DFT results

- Ti-Pt-Al compound TiPt2Al4 in R-3m, rhombohedral, +1.5% biaxial strain in the (11-20) plane: OFR2 mean density of states in a window of roughly ±0.2 eV centred on EF 0.489 states/eV per atom, spin polarization near the Fermi level 58.40 %, largest single-site spin moment (m_max) 0.668 Bohr magnetons
- Ti4NiAg in P4/mmm: HSE06 mean density of states in a window of roughly ±0.2 eV centred on EF 0.506 states/eV per atom, G_Hill 57.49 GPa, VRH Young's modulus 150.9 GPa, C11 236.4 GPa, C12 65.59 GPa, C13 110.5 GPa
- hafnium aluminum nitride (Hf7AlN2) in Fm-3m, cubic: r2SCAN mean density of states in a window of roughly ±0.2 eV centred on EF 0.819 states/eV per atom, G_Hill 72.04 GPa, VRH Young's modulus 187.9 GPa, C11 249.5 GPa, C12 115.0 GPa, C44 75.43 GPa
- Ca-Mg-Ni-Al compound Ca2MgNi4Al3 in P-4m2, tetragonal, +1.6% uniaxial strain along [001], other dimensions held: v2-sregTM (remark: doubtful) mean density of states in a window of roughly ±0.2 eV centred on EF 0.610 states/eV per atom
- ruthenium palladium nickel silicide (RuPd2NiSi4) in Pm, monoclinic, -0.5% uniaxial strain along [010]: PBEsol mean density of states in a window of roughly ±0.2 eV centred on EF 0.228 states/eV per atom, strain energy 0.102 meV per atom, uniaxial stress (tension positive) -0.650 GPa
- tin sulfide (SnS) in P6_3/mmc, hexagonal: PBEsol mean density of states in a window of roughly ±0.2 eV centred on EF 0.206 states/eV per atom, avg. Fermi velocity vF 6.457 10⁵ m/s, energy per atom referenced to the Imm2 structure 54.51 meV per atom
- terbium platinum carbide (TbPtC2) in Amm2, orthorhombic, +2% uniaxial strain along [100], other dimensions held: mBEEF mean density of states in a window of roughly ±0.2 eV centred on EF 0.822 states/eV per atom, avg. Fermi velocity vF 1.322 10⁵ m/s, spin polarization near the Fermi level -77.63 %, largest single-site spin moment (m_max) 5.608 Bohr magnetons
- Zr-Pd-In compound ZrPd2In in P4/mmm, tetragonal: r2SCAN mean density of states in a window of roughly ±0.2 eV centred on EF 0.554 states/eV per atom, avg. Fermi velocity vF 3.968 10⁵ m/s, G_Hill 32.93 GPa, VRH Young's modulus 90.53 GPa, C11 156.2 GPa, C12 118.9 GPa
- chromium vanadium phosphide (CrV3P4) in Pm, monoclinic, on the lattice of CrMn3P4: HSE06 mean density of states in a window of roughly ±0.2 eV centred on EF 0.363 states/eV per atom
- Au2CdGeSe2Te2 in Fmm2, orthorhombic: AM05 mean density of states in a window of roughly ±0.2 eV centred on EF 0.124 states/eV per atom
- Mn-Ni compound Mn5Ni in P-62m, hexagonal: PBEsol mean density of states in a window of roughly ±0.2 eV centred on EF 1.281 states/eV per atom, G_Hill 132.2 GPa, VRH Young's modulus 346.2 GPa, C11 470.3 GPa, C12 254.1 GPa, C13 178.6 GPa
- Mg3Ag2P2S in P4/mmm, tetragonal, at 12 GPa: PBEsol mean density of states in a window of roughly ±0.2 eV centred on EF 0.404 states/eV per atom
- Ti-Ta-Mn compound TiTa4Mn5 in P4/mmm, tetragonal: PBEsol mean density of states in a window of roughly ±0.2 eV centred on EF 0.609 states/eV per atom, G_Hill 106.0 GPa, VRH Young's modulus 277.7 GPa, C11 464.9 GPa, C12 133.9 GPa, C13 133.7 GPa
- Co-Pb compound Co3Pb in Cmcm, orthorhombic: r2SCAN (remark: doubtful: it relaxed to a cell whose proportions differ from the given one's by over 8%) mean density of states in a window of roughly ±0.2 eV centred on EF 0.652 states/eV per atom, spin polarization near the Fermi level -50.44 %, largest single-site spin moment (m_max) 1.893 Bohr magnetons
- Ti5Al2C3 MAX phase, +2% biaxial strain in the (11-20) plane: r2SCAN mean density of states in a window of roughly ±0.2 eV centred on EF 0.325 states/eV per atom, strain energy 11.51 meV per atom, avg. in-plane stress (+ = tension) 6.775 GPa
- calcium nickel silver antimonide (Ca2Ni4AgSb3) in P-4m2, tetragonal, on the lattice of Ca2Pd4AgSb3: HISS+SOC (remark: doubtful) mean density of states in a window of roughly ±0.2 eV centred on EF 0.411 states/eV per atom
- tungsten vanadium carbide (WV2C) in Cmcm, orthorhombic, +1% uniaxial strain along [100]: r2SCAN mean density of states in a window of roughly ±0.2 eV centred on EF 0.450 states/eV per atom, strain energy 1.163 meV per atom, uniaxial stress (tension positive) 3.495 GPa
- platinum silicide (Pt2Si) in P-62m, hexagonal: r2SCAN mean density of states in a window of roughly ±0.2 eV centred on EF 0.199 states/eV per atom
- V-Ag compound V7Ag in I4/mmm, tetragonal: LDA (remark: doubtful: the average over energy may be far from the value at the Fermi level itself, and can even change the other way) mean density of states in a window of roughly ±0.2 eV centred on EF 1.109 states/eV per atom
- Zr2CoNi in Amm2, -2% uniaxial strain along [001]: vdW-DF3-opt1 mean density of states in a window of roughly ±0.2 eV centred on EF 0.851 states/eV per atom, avg. Fermi velocity vF 3.074 10⁵ m/s
- vanadium ruthenium platinum silicide (V2RuPt3Si4) in P-4m2, tetragonal, at 15 GPa: r²SCAN+SOC mean density of states in a window of roughly ±0.2 eV centred on EF 0.431 states/eV per atom, largest single-site spin moment (m_max) 1.621 Bohr magnetons, maximum on-site orbital magnetic moment (absolute value) 0.008 Bohr magnetons
- Cu-Co-Ni compound Cu2Co7Ni in P3m1, trigonal, at 20 GPa: PBEsol mean density of states in a window of roughly ±0.2 eV centred on EF 0.799 states/eV per atom, spin polarization near the Fermi level -58.70 %, largest single-site spin moment (m_max) 1.566 Bohr magnetons
- ZrVS2Se2 in P-6m2, hexagonal: LDA mean density of states in a window of roughly ±0.2 eV centred on EF 0.501 states/eV per atom, spin polarization near the Fermi level -52.12 %, largest single-site spin moment (m_max) 0.695 Bohr magnetons
- calcium gold germanide (CaAuGe2) in Cmcm, orthorhombic: r2SCAN mean density of states in a window of roughly ±0.2 eV centred on EF 0.264 states/eV per atom